Simulation summary

r²SCAN gives NiPd6Pt (space group P4/mmm, #123) a CIELAB lightness of 88, an a* value of 2, a CIELAB b* of 4 and a chroma C* of 5.
r2SCAN+U gives MnV4O12 (space group C2, #5) a C11 of 113 GPa, a C12 of 47.4 GPa, a C13 of 34.2 GPa, a C22 of 68.0 GPa, a C23 of 35.3 GPa and a C33 of 107 GPa.
r²SCAN predicts that Cs3LiIrO4 (space group C2/c, #15) has a m_e* of 21.00 m0.
r²SCAN predicts that La4CS3 (space group P2/c) has a NN La–C separation of 2.66 Å and a NN La–S separation of 2.90 Å.